Computed values

AM05 gives RbSbF6 [#148] (-1.2% equibiaxial strain in (10-10)) an effective mass of electrons of 1.02 m₀.

HSEsol predicts that In2YN3 [#15] has a calculated minimum direct energy gap of 1.986 eV.

HSE06 gives Sc2YN3 [#123] (+0.75% equibiaxial strain in (100)) a calculated minimum direct energy gap of 0.890 eV.

PBEsol gives NaLi7O4 [Cm] a ΔEf of -1.74 eV atom⁻¹.